Computed values

At the DFT (PBEsol) level, O diffusion along the coincidence interface of Cu(111) with N-terminated wurtzite AlN(000-1) (matched at 13:9 surface cells, rotated by 13.9°, AlN strained by -2.2% and -2.2%) (remark: the same calculation in r2SCAN missed its lab check; an idealized interface; some host atoms leave their sites in the lowest form; the cell's two interfaces act on each other across the thin layer) shows an E(O_i) − E(most stable O state there) of 0.00 eV.